DFT-LDA run on N2NbTa [Pmm2] finished: cell volume per atom = 10.5 A^3/atom